harmonic transition-state theory on r²SCAN+rVV10//rev-vdW-DF2 gives the reaction OH* → H* + O* on Al/Rh-terminated RhAl(110) precovered with 5.9 Al(CH3) per nm² (1.01 nm² surface supercell) (remark: the same calculation in rev-vdW-DF2 missed its lab check on clean surfaces' barriers; an adsorbed state may be short-lived; the layer rearranges into a higher form than its reference, and a lower one may exist; only an estimate, as no saddle converged) a log10 of the backward rate constant in s⁻¹ (300 °C, per site at unit coverages) of 9.7.

r2SCAN meta-GGA predicts that an O vacancy with added 2 H near the interface of Al2O3 on GaN(0001) (2.7 Å into the amorphous Al2O3 from interface 1, the Ga face, (0001), of GaN against Al2O3) (remark: one site in one model; the same calculation in HSE06 missed its lab check) has a transition level above valence band of GaN (+2/0) of 1.68 eV.

r2SCAN meta-GGA gives an unsupported 4.12-nm-thick nanosheet with (001) faces, made of NbAs (I41md, #109) (28 atomic layers thick, inequivalent surfaces, Nb termination on top, 300 K, current along the high-conductivity in-plane <100> axis, atomic-sphere projection) (remark: magnetic here, unlike the bulk, perhaps spuriously; very sensitive to the Fermi level) a share of the ballistic conductance (layer 7 from the top, Nb) of 4.6 %, a share of the ballistic conductance (layer 8 from the top, As) of 0.4 %, a share of the ballistic conductance (layer 9 from the top, Nb) of 2.9 %, a share of the ballistic conductance (layer 10 from the top, As) of 0.4 %, a share of the ballistic conductance (layer 11 from the top, Nb) of 2.8 % and a share of the ballistic conductance (layer 12 from the top, As) of 0.4 %.

TASK predicts that substitutional S on the O site near the interface of amorphous Al2O3 on monolayer MoS2 (a-Al2O3 side, 3.6 Å from interface 1, site with 3 Al nearest neighbors) (remark: one site in one model; a metastable level in HSE06; includes a wider rearrangement of the stack; not converged with the cell's size; the same calculation in HSE06 missed its lab check) has a transition level above valence band of monolayer MoS2 (+2/+1) of 0.71 eV.

RPBE predicts that Ru diffusion along the coincidence interface of Cu(111) with Ti-terminated TiN(111) (matched at 4:3 surface cells, rotated by 30°, TiN strained by -2.4% and -2.4%) (remark: the same calculation in r2SCAN missed its lab check; an idealized interface; may depend on the cell's width) has an activation energy in the easiest direction minus the bulk's of -0.61 eV and an activation energy in the easiest direction minus the bulk's, plus the segregation energy of -1.52 eV.

HSE06 on r²SCAN geometries gives an O atom (bonded to 4 In; 3.75 Å from the defect) at an O vacancy (charge +2; the missing O was bonded to 1 In and 3 Zn; nearest metals Zn at 1.9 Å, Zn at 2.4 Å, Zn at 2.4 Å, In at 2.6 Å and Zn at 3.1 Å) in In-Ga-Zn oxide (amorphous, 2:1:2 metal atomic ratio) (remark: such values missed their lab check; a learned potential made the glass) a quadrupole coupling C_Q of ¹⁷O of 4.24 MHz.

rev-vdW-DF2 predicts that a 4-layer stack of MoSi2N4 in AbBcBbA CaAbAaC AbBcBbA BcCaCcB stacking (site letters run upward through the stack, cations lowercase and anions uppercase) (remark: not checked against measurements) has a mean electrostatic potential at layer 2's atoms minus layer 1's (from the bottom) of -129.6 mV, a mean electrostatic potential at layer 3's atoms minus layer 2's (from the bottom) of 134.0 mV and a mean electrostatic potential at layer 4's atoms minus layer 3's (from the bottom) of 132.8 mV.

HSE06 hybrid DFT gives a Ga dopant on a Mg site in MgO (net magnetization 0 μB (q = +1), 1 μB (q = 0)) (remark: one charge is never the lowest (negative U); such energies were too low in their lab check) a vertical photoionization energy (electron release from charge 0) of 2.44 eV and a vertical emission energy if radiative (hole capture at charge 0) of 4.10 eV.

RPBE//rev-vdW-DF2 predicts that NH2 adsorbed on (112)-oriented, Si-terminated tetragonal WSi2 after predeposition of 14.5 Si atoms per nm² (1.24 nm² surface supercell) (remark: the same calculation in rev-vdW-DF2 missed its lab check on clean surfaces; the search may have missed a lower arrangement of the layer) has a formation energy (against NH3(g) and H2(g)) of -0.59 eV and a change in adsorption energy from the clean surface (positive if weaker) of 0.18 eV.

HSE06-D3(BJ) on r²SCAN+rVV10 geometries gives one O atom on free-standing monolayer H-phase WSe2 with the closest cross-face pair of Se vacancies (remark: r2SCAN+rVV10 missed the one such barrier measured; bonds of the sheet break open; only between two bound sites, not for getting free; assumes that the spin changes freely; leaving the opening costs more; partly strain, at r2SCAN+rVV10's lattice constant) a barrier to pass through the sheet from where it lands of 1.48 eV.

DFT-LDA gives polar orthorhombic (Pca21) HfO2 with Sc on 12.5% of the cation sites and W on 6.25% of the cation sites (stress-free, Hf26Sc4W2O64 SQS supercell, one configuration) (remark: not checked against measurements) a mean optical permittivity of 5.36.

PBE0-D3(BJ)//ωB97X-D3(BJ) gives the product complex of the gas-phase ligand exchange ScBr3 + In(CH3)3 → Sc(CH3)Br2 + In(CH3)2Br (singlet) (remark: not checked against measurements) an enthalpy at 298 K relative to the separated reactants of -133.8 kJ/mol.